crystal, system, method, alloy formation energy referenced to the corresponding Hf₃TaSSe₇ and Hf₃TaTeSe₇ sheets [meV per atom]
Hf6Ta2TeSSe14, sheet, PET-MAD-S 1.6 (machine-learned potential), -0.120